Simulation summary

According to r2SCAN meta-GGA, a Ga atom (bonded to 4 O at 1.79 to 1.86 Å) in amorphous InGaZnO4 of low density (5.53 g/cm³) (defect-free, quenched sample 7) (remark: such values missed their lab check; a learned potential made the glass; the sign means little, as η is near 1) has a C_Q(⁷¹Ga) of 18.5 MHz and a quadrupolar asymmetry of 0.93.